DFT results

Formula  Space group  Functional  Result
MgBiSiS4  P4/nnc  r²SCAN  atomic volume 25.9 Å³/atom
SnW2O8 (tin tungsten oxide)  P2/c  r²SCAN  clamped-ion permittivity ε_∞ computed with the r2SCAN functional 4.35